First-principles data

At the rev-vdW-DF2 level, the band of the C-C stretch of CH bonded to two C and Ru (the lower in wavenumber of 2 such; one mode per cell) at the reacting site after the step RuCp2 → Ru(C5H5)* + C5H5* on pristine W(110) (1.1 nm² supercell) (remark: the product may have lower forms) shows a d<sub>avg</sub> of the bonds involved in the stretching mode of 1.429 angstrom.
According to LAK on r2SCAN geometries, GaAlAs<sub>2</sub> (space group P-4m2) in which Te replaces 3.12% of the As atoms (6.8×10²⁰ cm⁻³) (ordered alloy, periodic dopants in charge state q = 0, undoped lattice parameters from r2SCAN, w/o SOC) (remark: the same calculation in HSE06 missed its lab check) has a calculated band-gap change ΔE<sub>g</sub> for jellium electron doping of the pure host to the same carrier concentration of -0.003 eV.
According to harmonic transition-state theory on r2SCAN+rVV10//rev-vdW-DF2, Ru(CH3CH(CH2)CH3)F4* + H* → RuF4* + CH3CH(CH3)CH3* on the Al/Ru-terminated RuAl(110) surface (remark: the same calculation in rev-vdW-DF2 missed its lab check on barriers; the energy of spin polarization is rev-vdW-DF2's; a much lower path may exist; the slab's lower magnetic state isn't used) has a log10 k<sub>b</sub> (s⁻¹ per site, unit coverages) at 300 °C of -2.3.
At the r2SCAN with HSE06 band edges level, the point defect Ta<sub>Zn</sub> in ordered inverse spinel Zn<sub>2</sub>SnO<sub>4</sub> in P4<sub>1</sub>22, No. 91 (at the 4a Wyckoff position, CN = 6 (O), d<sub>avg</sub> = 2.13 Å, growth conditions most favourable for incorporation, Δμ(Ta) = -3.92 eV, Δμ(Zn) = -0.48 eV, zero = pure element) (remark: a lower state may be missing; an unsure finite-size correction; not checked against measurements) shows a formation energy (charge +3, Fermi level at VBM) of -6.39 eV and a formation energy with the Fermi level at midgap of -1.49 eV.